DFT results

We ran PBEsol on AlAg intermetallic (R-3m) and found that its mean density of states in a window of roughly ±0.2 eV centred on E$_F$ is 0.333 states/eV per atom, its mean Fermi speed is 9.796 10⁵ m/s, its Drude plasma energy ħω_p averaged over directions is 8.102 eV, its ħω_p,ab is 8.554 eV, its free-carrier plasma energy in the c direction is 7.111 eV and its bulk resistivity × MFP, directional mean is 8.431 10⁻¹⁶ Ω m².
When L21 TiCo$_2$Sn is calculated with LAK (remark: doubtful), the mean density of states in a window of roughly ±0.2 eV centred on E$_F$ is 0.185 states/eV per atom.
We ran PBEsol on Mg$_2$Cu$_3$O$_5$ (magnesium copper oxide) (R3m) and found that its mean density of states in a window of roughly ±0.2 eV centred on E$_F$ is 0.694 states/eV per atom.
When WPdGe (tungsten palladium germanide) (P4/nmm) is calculated with r2SCAN, the mean density of states in a window of roughly ±0.2 eV centred on E$_F$ is 0.587 states/eV per atom.